GaB₂P₃ in No. 156, (0001) biaxial strain, ε_∥ = +1.6%, ε_⊥ = 0 by DFT-r2SCAN → strain energy per atom 6.860 meV atom⁻¹, half-trace of the in-plane stress tensor (compression negative) 4.737 GPa
strontium dihydride (SrH₂) in No. 62, same cell size and shape as CaH₂ by DD-PBE0 → theoretical VBM–CBM gap 4.56 eV
IrCu₃Al₈ in No. 89 by PET-OMAD-S (machine-learned potential) → Hill shear modulus 24.35 GPa, Hill-averaged Young's modulus 68.07 GPa, highest zone-center phonon frequency of the computed cell 332.1 cm⁻¹, ν_H 0.398, longitudinal sound speed in the polycrystalline material 5.055 km/s, transverse sound velocity v_t of the polycrystalline aggregate 2.084 km/s
PtCd2 in Fm-3m by SCAN → enthalpy of formation -0.31 eV atom⁻¹
BeCd₂SeTe₂ in No. 44 by DFT-PBEsol → bulk modulus K 50 GPa
CaGa2Te4 in Cccm by DFT-PBEsol → Debye temperature from elastic constants 190.4 K
3R graphite (carbon), at a pressure of 4.5 GPa by r2SCAN+rVV10 → minimum optical phonon frequency ω_min at the Γ point (imaginary modes negative) 870.7 cm⁻¹
BaHfBi2 in R-3m, -2% biaxial strain in the (0001) plane by MS-PBEl → density of electronic states g(E) within roughly 0.2 eV on either side of the Fermi level 0.245 states/eV per atom, average electron speed at the Fermi level 6.289 10⁵ m/s, strain energy per atom 5.785 meV atom⁻¹, half-trace of the in-plane stress tensor (compression negative) -1.298 GPa
PbNiCu₂O₄ in No. 10, same cell size and shape as Cu₂NiSnO₄ by DFT-HSE06 → theoretical VBM–CBM gap 1.15 eV
Hf₂BiNaO₆ in No. 44, under uniaxial strain of -2% in the [001] direction by evGW0@PBEsol → theoretical minimum direct band gap 4.520 eV
vanadium digermanide (VGe₂) in No. 139 by DFT-r2SCAN → average volume per atom 14.5 Å^3/atom
AgBa₂P in No. 160 by WC → hole conductivity effective mass (directional harmonic mean) 0.885 m_0
Ag₃CuTi₂ in No. 187, -0.75% isotropic strain within the (11-20) plane by DFT-HSE06 → average volume per atom 16.0 Å^3/atom
InGaSrS₄ in No. 125 by DFT-HSE06 → minimum optical phonon frequency ω_min at the Γ point (imaginary modes negative) 46.41 cm⁻¹
InAg₃Sr₂ in No. 8, same cell size and shape as Ba₂Ag₃In by DFT-r2SCAN → theoretical VBM–CBM gap 0.00 eV
Ru₃Nb in No. 194 by DFT-HSE06 → density of electronic states g(E) within roughly 0.2 eV on either side of the Fermi level 0.901 states/eV per atom
In2Ga5P3Sb4 in R3m by HISS → theoretical minimum direct band gap 0.292 eV
SnAgCuY₂ in No. 38 by vdW-DF3-opt2 → average volume per atom 22.0 Å^3/atom
VW₂Si₂C₅ in No. 156 by PET-MAD-S 1.6 (machine-learned potential) → minimum optical phonon frequency ω_min at the Γ point (imaginary modes negative) 58.08 cm⁻¹
Ag₂SrO₂ in No. 141 by BEEF-vdW (remark: without LO-TO splitting) → highest optical phonon frequency at Γ 496 cm⁻¹
Fr5HBr4 in I4/m by DFT-r2SCAN → enthalpy of formation -1.66 eV atom⁻¹
MoMnIrNi in Pmmm by DFT-PBEsol (remark: doubtful) → average volume per atom 12.7 Å^3/atom
Ba8CuAu3 in C2/m by DFT-PBEsol → enthalpy of formation -0.35 eV atom⁻¹
AuSbAs₂ in No. 122 by DFT-PBEsol (remark: without LO-TO splitting) → highest optical phonon frequency at Γ 209 cm⁻¹